r2SCAN meta-GGA predicts that Pd4CaB (No. 62) has an avg. Bader vol. (Ca) of 13.7 Å³, an avg. Bader vol. (Pd) of 18.9 Å³ and an avg. Bader vol. (B) of 7.0 Å³.
r2SCAN meta-GGA predicts that ZnAuCuPd (No. 216) has an avg. Bader vol. (Pd) of 16.3 Å³, an avg. Bader vol. (Cu) of 11.1 Å³, an avg. Bader vol. (Au) of 18.7 Å³ and an avg. Bader vol. (Zn) of 10.8 Å³.
r²SCAN+rVV10 predicts that BiPb2Rb2Sb (No. 156) has an avg. Bader vol. (Rb) of 31.5 Å³, an avg. Bader vol. (Pb) of 43.2 Å³, an avg. Bader vol. (Bi) of 47.6 Å³ and an avg. Bader vol. (Sb) of 46.4 Å³.
r2SCAN meta-GGA predicts that Ga3NiSr4 (No. 25) has an avg. Bader vol. (Sr) of 23.7 Å³, an avg. Bader vol. (Ni) of 33.0 Å³ and an avg. Bader vol. (Ga) of 37.2 Å³.